First-principles data

Task: estimate the r2SCAN result for a Ga atom (bonded to 4 O at 1.83 to 1.88 Å) in amorphous Ga-Zn mixed oxide with a molar Ga-to-Zn ratio of 5:1 (melt-quench model no. 3, without defects) (remark: such values missed their lab check; a learned potential made the glass).
Answer: ⁷¹Ga QCC (C_Q) 11.7 MHz and asymmetry η_Q of the quadrupole coupling tensor 0.44